Ta3Mo2 (space group R-3m), Zr substituting for Ta (next to 7 Mo and 7 Ta), 1 in 21 by PET-MAD-S 1.6 (machine-learned potential) → substitution energy E_sub 0.4 eV